First-principles data

compound & space group & system & functional & remark & result \\
\hline
tetragonal TaIr$_{2}$(101) surface & I4$_{1}$/amd, tetragonal & 7.7 Å film & HSE03 & - & average DOS within approximately ±0.2 eV of the Fermi level 0.550 states/eV per atom \\
monoclinic FeCoNiB$_{3}$ & Cm, monoclinic & Cu at the Ni position (site 2 of 2), 1 in 6 & DFT (r2SCAN) & doubtful: the cells may be in different spin or electronic states, so their differences needn't come from the stated change & near-E$_{F}$ spin polarization -7.05 %; net μ$_{spin}$ per cell 9.634 μB; largest local spin magnetic moment μ$_{spin}$ 1.699 μB \\
orthorhombic ZrGe & Cmcm, orthorhombic & - & DFT (PBEsol) & - & volume 18.3 Å3/atom \\
tetragonal BaAl$_{2}$Sn$_{2}$(100) surface & P4/nmm, tetragonal & 7.6 Å film & TASK & - & work function φ 3.43 eV \\
orthorhombic Cu$_{2}$GeS$_{3}$ & Imm2, orthorhombic & - & DFT (LDA) & - & average DOS within approximately ±0.4 eV of the Fermi level 0.126 states/eV per atom \\
rhombohedral La$_{2}$CoCuO$_{6}$(11$\bar{2}$0) surface & R$\bar{3}$, rhombohedral & 5.5 Å film & DFT (r2SCAN) & - & magnetization M 0.22 μ_B/atom \\
triclinic RbICl & P$\bar{1}$, triclinic & Na at the Rb position, 1 in 10 & DD-r²SCANH & - & computed widest gap in the density of states around E$_{F}$ 4.240 eV; computed electronic gap between occupied and empty levels 4.240 eV \\
ReMoAu10 & Imm2 & - & hybrid DFT (HSE06) & - & computed energy gap 0.00 eV \\
trigonal La$_{2}$LuScO$_{6}$(11$\bar{2}$0) surface & P3m1, trigonal & 3.7 Å film & r²SCAN+rVV10 & - & E$_{vac}$ − E$_{VBM}$ 4.06 eV \\
monoclinic In$_{2}$GaAs$_{3}$ & P2$_{1}$, monoclinic & - & hybrid DFT (HSE06) & - & computed widest gap in the density of states around E$_{F}$ 0.649 eV; computed electronic gap between occupied and empty levels 0.649 eV \\
trigonal CrAlF$_{6}$ & P$\bar{3}$1c, trigonal & neutral vacancy on the Cr sublattice, 48-atom cell, from the pure elements & DFT (PBEsol) & - & E$_{f}$ 9.81 eV \\
rhombohedral Sc$_{3}$Zr$_{5}$N$_{8}$ & R$\bar{3}$m, rhombohedral & neutral vacancy on the Zr sublattice (site 2 of 3), 32-atom cell & DFT (PBEsol) & - & average DOS within approximately ±0.4 eV of the Fermi level 0.213 states/eV per atom \\
HfRuSi & Pnma & (100) surface, 6.4 Å film & BLYP & - & work function φ 4.04 eV \\
MgIn2O4 & Imma & Cd substituting for In (6-fold site), 1 in 8 & DFT (LDA) & - & computed widest gap in the density of states around E$_{F}$ 0.991 eV; computed electronic gap between occupied and empty levels 0.000 eV \\
cubic Ba$_{2}$LuWO$_{6}$(110) surface & Fm$\bar{3}$m, cubic & 11.7 Å film & N12 & - & work function φ 3.24 eV \\
orthorhombic La$_{2}$Zn$_{3}$AlGe$_{4}$ & C222, orthorhombic & Ni at the Ge position (site 1 of 3), 1 in 12 & DFT (LDA) & - & average DOS within approximately ±0.4 eV of the Fermi level 0.366 states/eV per atom \\
IrRh2Co5 & C2221 & - & PET-OMat-S (machine-learned potential) & - & ΔH$_{f}$ 0.05 eV per atom \\
monoclinic NiCo$_{2}$Se$_{4}$(001) surface & C2/m, monoclinic & 10.5 Å film & DFT (PBEsol) & - & work function φ 5.13 eV \\
ZrRhCuIn & F-43m & (110) surface, 4.5 Å film & hybrid DFT (HSE06) & - & computed energy gap 0.00 eV \\
monoclinic BaHCl$_{2}$ & P2/m, monoclinic & - & DFT (r2SCAN) & doubtful & conduction-band effective mass 0.66 mₑ \\
monoclinic Zr$_{3}$NbSi$_{4}$C$_{8}$ & Pm, monoclinic & - & DFT (PBEsol) & - & average DOS within approximately ±0.4 eV of the Fermi level 0.221 states/eV per atom \\
monoclinic AsP & P2$_{1}$/m, monoclinic & isolated sheet, 3 layers & r²SCAN+D4 & - & energy of cleavage 0.25 J/m² \\
rhombohedral Rh$_{2}$ZnSn$_{4}$(10$\bar{1}$1) surface & R$\bar{3}$m, rhombohedral & 11.1 Å film & r²SCAN-L & doubtful & average DOS within approximately ±0.2 eV of the Fermi level 0.548 states/eV per atom \\
tetragonal VSiSb(100) surface & P4/nmm, tetragonal & 5.3 Å film & MVS & - & work function φ 4.50 eV \\
orthorhombic Hf$_{3}$Ti$_{3}$Si$_{4}$ & Amm2, orthorhombic & - & hybrid DFT (HSE06) & doubtful: it includes the strain energy of another functional's geometry & ΔH$_{f}$ -0.80 eV per atom \\
CoNi2 & Immm & - & DFT (PBEsol) & - & lowest optical phonon frequency at Γ (imaginary shown as negative) 190.1 cm⁻¹ \\
orthorhombic Hf$_{3}$TaNi$_{2}$ & Fmm2, orthorhombic & - & BEEF-vdW & doubtful: it includes the strain energy of another functional's geometry & ΔH$_{f}$ -0.29 eV per atom \\
monoclinic Ga$_{6}$PNAs$_{3}$Sb & Pm, monoclinic & - & hybrid DFT (HSE06) & doubtful: it includes the strain energy of another functional's geometry & ΔH$_{f}$ -0.29 eV per atom \\
tetragonal PtPd$_{8}$(001) surface & I4/mmm, tetragonal & 7.8 Å film & PET-OMAD-S (machine-learned potential) & - & surface energy σ 1.81 J/m² \\
monoclinic CaSb$_{2}$F$_{12}$ & C2, monoclinic & - & rVV10 & doubtful & m$_{h}$* (harmonic average over directions) 8.636 mₑ \\
tetragonal Ba$_{2}$IrAuGe(110) surface & P4/nmm, tetragonal & 8.7 Å film & DFT (PBEsol) & - & surface energy σ 0.63 J/m² \\
monoclinic Hf$_{8}$C$_{4}$N$_{3}$ & C2/m, monoclinic & Zr at the Hf position (next to 4 C and 1 N), 1 in 16 & DFT (r2SCAN) & - & lattice constant a 9.154 angstrom; cell length b 9.196 angstrom; c 6.485 angstrom; avg. dopant–NN distance (5 neighbors) 2.310 angstrom; change in cell volume per atom 0.303 % \\